{"formula": "Heusler CrRu2Ge(111) surface", "case": "Ge-terminated, with Ru beneath, from the bulk band edges", "xc": "DFT-HSE06", "electron affinity (EA) [eV]": 4.20}
{"formula": "ordered GeTe0.5Se0.5(10-14) surface", "sg": "R-3m, rhombohedral", "case": "Ge2TeSe-terminated, with Ge2TeSe beneath, from the bulk band edges", "xc": "DFT-r2SCAN", "electron affinity (EA) [eV]": 3.79}
{"formula": "Zr3As4O20(010) surface", "sg": "P-1, triclinic", "case": "O-terminated, with O and O beneath, from the bulk band edges", "xc": "DFT-HSE06", "electron affinity (EA) [eV]": 6.43}
{"formula": "VTaO4(001) surface", "sg": "P2/c, monoclinic", "case": "terminated by 2 O, with TaV beneath, from the bulk band edges", "xc": "r²SCAN+U", "electron affinity (EA) [eV]": 4.40}
{"formula": "Ag2B2Se3S", "sg": "C2", "case": "(210) surface, ending in Se over AgB2Se, from the bulk band edges", "xc": "DFT-HSE06", "electron affinity (EA) [eV]": 3.42}
{"formula": "K2S2O8 (potassium persulfate)", "sg": "P-1, triclinic", "case": "(100) face, K-terminated, with O beneath, from the bulk band edges", "xc": "DFT-r2SCAN", "electron affinity (EA) [eV]": 2.33}
{"formula": "RhLiF6(10-14) surface", "sg": "R-3, rhombohedral", "case": "F-terminated, with F beneath, from the bulk band edges", "xc": "DFT-r2SCAN", "electron affinity (EA) [eV]": 8.20}
{"formula": "MgCu2SiSeS3(111) surface", "sg": "Cm, monoclinic", "case": "S-terminated, with Si, S and Cu beneath, from the bulk band edges", "xc": "DFT-HSE06", "electron affinity (EA) [eV]": 3.34}
{"formula": "NaTb(SO4)2·H2O", "sg": "P3121", "case": "(10-10) surface, ending in half a plane of H over half a plane of H, O (out of OH) and O, from the bulk band edges", "xc": "DFT-HSE06", "remark": "4f levels left out", "electron affinity (EA) [eV]": 0.27}
{"formula": "Cs2PdI2Br4", "sg": "I4/mmm", "case": "(112) surface, ending in Br over I, from the bulk band edges", "xc": "r²SCAN+rVV10", "electron affinity (EA) [eV]": 5.20}
{"formula": "triclinic copper tungstate(101) surface", "case": "O-terminated, with O beneath, from the bulk band edges", "xc": "DFT-HSE06", "electron affinity (EA) [eV]": 5.85}
{"formula": "Fe2Sr3O5(110) surface", "sg": "Cmmm, orthorhombic", "case": "terminated by a half layer of Sr, with O, Sr and O beneath, from the bulk band edges", "xc": "r²SCAN+U", "electron affinity (EA) [eV]": 1.09}